DFT results

crystal & space group & case & functional & remark & result \\
\hline
one adsorbed Ir atom on the bare (100) surface of ZrN & - & - & rev-vdW-DF2 & the same calculation in r2SCAN+rVV10 missed its lab check on barriers; the program warned about an electronic state & minimum activation energy for surface diffusion by hopping 0.725 eV \\
monoclinic HfO2 & P21/c & Sc on Hf's site next to Si on Hf's site, charge 0, spin 1/2, about C1 symmetry, nucleus: Hf with 7 O at 2.02 to 2.33 Å, 3.54 Å from the atom with the most spin & DD-PBE0 on HSE06 geometries & a lower, rearranged state exists & N↑ − N↓ in the atom's Voronoi cell -0.001 electrons \\
wurtzite gallium(III) nitride & - & Li atom occupying a Ga lattice site next to a B atom occupying a Ga lattice site, charge -1, C1 symmetry, local vibrational mode: the 2nd highest of 9 & r²SCAN & may lie within the host's longitudinal optical band & KE(N)/KE(mode) for N at 1.96 Å from defect Li (lower ratio of 2 such atoms) 0.03; angle between the c axis and the displacement of the defect B atom 38 degrees \\
SiCl$_{3}$I* → SiCl$_{2}$I* + Cl* on the Si-terminated Mo$_{5}$Si$_{3}$(110) surface & - & - & RPBE//rev-vdW-DF2 & not checked against measurements & energy of reaction with all species adsorbed separately -0.70 eV \\